{"compound": "Sr3Zn4Ga2", "space_group": "C2/m", "method": "r²SCAN", "magnetisation [T]": 0.032, "spin polarisation at Fermi level [%]": -2}